{"formula": "Ca₃WO₆", "sg": "C2/m", "case": "+1.5% uniaxial strain along [100]", "xc": "PET-MAD-S 1.6+D3(BJ) (machine-learned potential)", "strain energy [meV atom⁻¹]": 1.782, "σ_uniaxial (tensile > 0) [GPa]": 2.939}
{"formula": "Sb2Se2Te", "sg": "R3m", "case": "+1.2% uniaxial strain along [1-100]", "xc": "rVV10", "strain energy [meV atom⁻¹]": 0.762, "σ_uniaxial (tensile > 0) [GPa]": 0.686}
{"formula": "beta-BeO", "case": "+2.4% biaxial strain in the (100) plane, other dimensions held", "xc": "r2SCAN meta-GGA", "strain energy [meV atom⁻¹]": 12.24, "half-trace of the in-plane stress tensor (compression negative) [GPa]": 11.49}
{"formula": "Cu2ScAlSe4", "sg": "I-42m", "case": "+1% biaxial strain in the (001) plane", "xc": "BLYP", "strain energy [meV atom⁻¹]": 1.026, "half-trace of the in-plane stress tensor (compression negative) [GPa]": 0.674}
{"formula": "K₃Zn₂F₇", "sg": "I4/mmm", "case": "+1.6% biaxial strain in the (100) plane", "xc": "r2SCAN meta-GGA", "strain energy [meV atom⁻¹]": 2.673, "half-trace of the in-plane stress tensor (compression negative) [GPa]": 1.791}
{"formula": "Ag₃NbS₂TeSe", "sg": "Cm", "case": "+2% biaxial strain in the (001) plane, other dimensions held", "xc": "vdW-DF3-opt1", "strain energy [meV atom⁻¹]": 4.530, "half-trace of the in-plane stress tensor (compression negative) [GPa]": 1.303}
{"formula": "Cd₃ZnS₃Te", "sg": "P3m1", "case": "+3% biaxial strain in the (0001) plane", "xc": "r²SCAN+D4", "strain energy [meV atom⁻¹]": 12.20, "half-trace of the in-plane stress tensor (compression negative) [GPa]": 2.439}
{"formula": "bismuthinite (Bi₂S₃)", "sg": "Pnma", "case": "-2.4% uniaxial strain along [001], other dimensions held", "xc": "r²SCAN+D3(BJ)-ATM", "strain energy [meV atom⁻¹]": 3.225, "σ_uniaxial (tensile > 0) [GPa]": -1.764}